transition-state theory on rev-vdW-DF2//r2SCAN+rVV10 gives the reaction [C5H7N2]* + Ru(tmm)(CO)3 → [C5H7N2]Ru(tmm)(CO)2* + CO (Ru(tmm)(CO)3 = tricarbonyl(trimethylenemethane)ruthenium) at a full inhibitor layer of 1,3-dimethylimidazol-2-ylidene (bound by IMe → C5H7N2* + ½ H2; 3.4 per nm²) on bare TiN(100) (1.78 nm² cell, gas at 10 Pa) (remark: not checked against measurements; from a constrained structure, not a true saddle; its electronic state is in doubt; with estimated vibrations) a log10[k(250 °C)/s⁻¹] for the adsorbed precursor state reacting of -27.9.
transition-state theory on optB88-vdW//r2SCAN+rVV10 gives the reaction [C2H6N]* + WF6 → F* + [C2H6N]WF5 at a full inhibitor layer of bis(dimethylamino)dimethylsilane (bound by SiMe2(NMe2)2 → SiC4H12N* + C2H6N*; 1.3 per nm²) on bare W(110) slab (1.48 nm² cell, gas at 10 Pa) (remark: not checked against measurements; a lower path may exist; an unconfirmed saddle; other bonds change too; with estimated vibrations) a base-10 logarithm of the per-site net rate in s⁻¹ at 250 °C, assuming no competing reactions of 1.3, a base-10 logarithm of the per-site net rate in s⁻¹ at 400 °C, assuming no competing reactions of 0.9 and a base-10 logarithm of the per-site net rate in s⁻¹ at 550 °C, assuming no competing reactions of 0.7.
transition-state theory on optB88-vdW//r2SCAN+rVV10 gives the reaction AlHMe2 → AlHMe* + Me* (AlHMe2 = hydridodimethylaluminium) at a full inhibitor layer of aniline (bound by aniline → C6H6N* + ½ H2; 5.4 per nm²) on bare Cu(111) slab (1.48 nm² cell, gas at 10 Pa) (remark: not checked against measurements; an inhibitor lifts off the surface, over an unknown barrier; from a constrained structure, not a true saddle; includes a rearrangement of the surface; other bonds change too; the inhibitors move aside, over an unknown barrier; the product can fall back, so it assumes a further step that takes 1 s; the top may be a constrained point on the way into the layer; with estimated vibrations) a base-10 logarithm of the per-site net rate in s⁻¹ at 150 °C, assuming no competing reactions of -7.4, a base-10 logarithm of the per-site net rate in s⁻¹ at 250 °C, assuming no competing reactions of -8.3 and a base-10 logarithm of the per-site net rate in s⁻¹ at 350 °C, assuming no competing reactions of -8.9.
transition-state theory on optB88-vdW//r2SCAN+rVV10 predicts that the reaction Ru(EtCp)2 → C14H17Ru* + H* (by C-H scission; Ru(EtCp)2 = bis(ethylcyclopentadienyl)ruthenium) at a full inhibitor layer of 1-octanethiol (bound by OctSH → C8H17S* + ½ H2; 5.7 per nm²), less one molecule per cell, on bare Ru(0001) (1.57 nm² cell, gas at 10 Pa) (remark: not checked against measurements; an unconfirmed saddle; the reference layer relaxed to a lower form; with estimated vibrations) has an Arrhenius activation energy for reaction from the adsorbed state (250 °C) of 1.54 eV, a log10[k(250 °C)/s⁻¹] for the adsorbed precursor state reacting of -2.0, a decadic logarithm of the reverse reaction rate constant, k in s⁻¹, at 250 °C of 8.4 and a base-10 logarithm of the reactive sticking coefficient, 250 °C of -14.2.
transition-state theory on optB88-vdW//r2SCAN+rVV10 gives the reaction [C6H5N]H* + Y(MeCp)3 → [C6H5N]Y(MeCp)2* + MeCpH (Y(MeCp)3 = tris(methylcyclopentadienyl)yttrium) at a full inhibitor layer of aniline (bound by aniline + OH* → C6H6N* + H2O; 4.2 per nm²) on a-HfO2 slab with 6.7 surface OH per nm² (1.19 nm² cell, gas at 10 Pa) (remark: not checked against measurements; from a constrained structure, not a true saddle; one patch of a glass that a learned potential made; with estimated vibrations) a log10[k(250 °C)/s⁻¹] for the adsorbed precursor state reacting of -23.4.
r2SCAN+rVV10 gives bis(1-dimethylamino-2-propoxo)copper adsorbed on a full inhibitor layer of (dimethylamino)trimethylsilane (bound by SiMe3(NMe2) + H* → SiC3H9* + C2H7N; 2.8 per nm²), less one molecule per cell, on a-SiO2 slab with 4.1 surface OH per nm² (1.45 nm² cell) (remark: one patch of a glass that a learned potential made; the slab has a lower form) a shortest distance from the molecule's O to the surface's H of 1.41 Å, a z-position of the precursor Cu relative to the top heavy atom of the undisturbed layer of 1.0 Å and a net molecular charge in the adsorbed state (Bader partitioning) of 0.10 e.